First-principles data

Crystal & System & Theory & Remark & Result \\
\hline
slab model of the tetragonal Hf$_{0.5}$Zr$_{0.5}$O$_{2}$ (112) surface (P42/nmc, free-standing, 8 cation layers) & indexed on a 3.6 × 3.6 × 5.2 Å cell, Hf and Zr in alternate planes, with 1 × (O replaced by NH) on each face per 37 Å² cell & r2SCAN+rVV10 & not checked against measurements; it may have no barrier to the lower form; sensitive to the arrangement of H; only metastable & interlayer separation Δz between cation planes 7 and 8 (plane 1 on the higher-vacuum-level side) 1.542 Å \\
freestanding HfO$_{2}$ membrane with (101) faces and 8 cation layers, derived from the polar oIII polymorph (Pca2_1) & polar axis c, at -3% biaxial strain, with 1 × (OH⁻ added on the positive face and H⁺ added on the negative face) per 34 Å² cell & r2SCAN+rVV10 & not checked against measurements & interlayer spacing between cation layers 7 and 8 (numbered from the positively polarized surface) 1.694 Å \\
a free-standing (101) film of 8 cation layers cut from polar orthorhombic (Pca21) ZrO2 & polar axis c, with 1 × (O replaced by 2 Cl) on each face per 37 Å² cell, faces named by its polarization as cut & r2SCAN+rVV10 & not checked against measurements; the film left that phase as it relaxed, and what it became depends on the search & interlayer spacing between cation layers 7 and 8 (numbered from the positively polarized surface) 1.537 Å \\